DFT results

trigonal BiSnBr2 (bismuth tin bromide) (space group P-3m1) | vdW-DF-cx | formation energy -0.52 eV/atom
monoclinic B2F8Pb (space group C2) | DFT-r2SCAN | mass density 3.91 g cm⁻³ | cohesion energy 4.99 eV/atom